Calculated properties

| crystal | system | functional | remark | isotropic hyperfine parameter a(⁶⁹Ga) [MHz] | dipolar hyperfine coupling T(⁶⁹Ga) (A∥ = A_iso + 2T) [MHz] |
|---|---|---|---|---|---|
| α-GaN | Sn_{Ga}-Cd_{Ga} associate, charge +1, spin 1/2, about Cs symmetry, nucleus: Ga with 4 N at 1.93 to 1.95 Å, 1.95 Å from the atom with the most spin | DFT-HSE06 | the isotropic part lacks core polarization | -90.8 | 1.41 |
| monoclinic Ga2O3 | N_{O}-Li_{Ga} associate, charge 0, spin 1/2, on the O site with 3 Ga at a mean 1.91 Å and the Ga site with 6 O at a mean 2.00 Å, about C1 symmetry, nucleus: Ga with 4 O at 1.80 to 1.96 Å, 2.78 Å from the atom with the most spin | DD-PBE0 on HSE06 geometries | the isotropic part lacks core polarization | -11.2 | 1.02 |